{"compound": "dissociative ionization of gaseous AuCl(C2H4) to AuCl⁺ + C2H4 + 2e⁻ by electron impact", "method": "r²SCAN-D4//ωB97X-D3(BJ)", "remark": "not checked against measurements", "thermodynamic threshold (T = 0 K) [eV]": 12.62}
{"compound": "gas-phase NH3⁺ formation via e⁻ + GeCl4(NH3) → GeCl4 + NH3⁺ + 2e⁻", "method": "B2GP-PLYP-D3(BJ)//ωB97X-D3(BJ)", "remark": "not checked against measurements", "thermodynamic threshold (T = 0 K) [eV]": 10.18}